formula, symmetry, method, bulk modulus B [GPa]
AgAu2Al, P63/mmc, PBEsol, 130
ordered Cd₀.₂₅Zn₀.₇₅S₀.₇₅Te₀.₂₅, P3m1, PBEsol, 63
Li1 Lu1 S2, P3̄m1, PBEsol, 51
ordered CeMnSi₀.₇₅Ge₀.₂₅, I4mm, r2SCAN, 86
Cu5 Ga1, Cmmm, SevenNet-0 (machine-learned potential), 122
Hg1 Mg3 Ni1 Rh1, C2, r2SCAN, 52
As2 Li3 Sc1, P3̄m1, PET-OMat-S (machine-learned potential), 56
ordered Cs₀.₅Rb₀.₅AuTeSe₂, C2, PBEsol, 18